Simulation summary

compound & system & functional & remark & result \\
\hline
isolated neutral Mg–Se diatomic system & lowest-lying state found, classical elastic scattering, repulsive part of the interaction, vs. relative kinetic energy & scalar-relativistic ωB97M-V & not checked against measurements & momentum-transfer cross section at 100 eV 3.16 Å²; momentum-transfer cross section at 300 eV 1.81 Å²; momentum-transfer cross section at 1000 eV 0.906 Å²; momentum-transfer cross section at 3000 eV 0.413 Å² \\
isolated neutral Cl–Ga diatomic system & lowest-lying state found, classical elastic scattering, repulsive part of the interaction, vs. relative kinetic energy & scalar-relativistic CCSD(T) & not checked against measurements & momentum-transfer cross section at 100 eV 3.35 Å²; momentum-transfer cross section at 300 eV 1.94 Å²; momentum-transfer cross section at 1000 eV 1.01 Å²; momentum-transfer cross section at 3000 eV 0.482 Å² \\
isolated neutral Sb–I diatomic system & lowest-lying state found, classical elastic scattering, repulsive part of the interaction, vs. relative kinetic energy & scalar-relativistic CCSD(T) & not checked against measurements & momentum-transfer cross section at 100 eV 6.00 Å²; momentum-transfer cross section at 300 eV 3.80 Å² \\
an isolated pair of neutral F and Sb atoms & lowest electronic state found, classical scattering by the repulsive part of the potential, by centre-of-mass energy & scalar-relativistic MP2 & not checked against measurements & momentum-transfer cross section at 100 eV 3.24 Å²; momentum-transfer cross section at 300 eV 1.96 Å²; momentum-transfer cross section at 1000 eV 0.959 Å²; momentum-transfer cross section at 3000 eV 0.445 Å² \\
an isolated pair of neutral Pd and I atoms & lowest electronic state found, classical scattering by the repulsive part of the potential, by centre-of-mass energy & scalar-relativistic CCSD(T) & not checked against measurements & momentum-transfer cross section at 100 eV 5.35 Å² \\
isolated neutral Ni–Ge diatomic system & lowest-lying state found, classical elastic scattering, repulsive part of the interaction, vs. relative kinetic energy & scalar-relativistic LDA & not checked against measurements & momentum-transfer cross section at 100 eV 3.50 Å²; momentum-transfer cross section at 300 eV 2.26 Å²; momentum-transfer cross section at 1000 eV 1.22 Å²; momentum-transfer cross section at 3000 eV 0.615 Å² \\
isolated neutral Zr–I diatomic system & lowest-lying state found, classical elastic scattering, repulsive part of the interaction, vs. relative kinetic energy & scalar-relativistic LDA & not checked against measurements & momentum-transfer cross section at 100 eV 5.69 Å²; momentum-transfer cross section at 300 eV 3.52 Å²; momentum-transfer cross section at 1000 eV 1.90 Å²; momentum-transfer cross section at 3000 eV 1.02 Å² \\
isolated neutral Br–La diatomic system & lowest-lying state found, classical elastic scattering, repulsive part of the interaction, vs. relative kinetic energy & scalar-relativistic LDA & not checked against measurements & momentum-transfer cross section at 100 eV 5.47 Å²; momentum-transfer cross section at 300 eV 3.36 Å²; momentum-transfer cross section at 1000 eV 1.81 Å²; momentum-transfer cross section at 3000 eV 0.958 Å² \\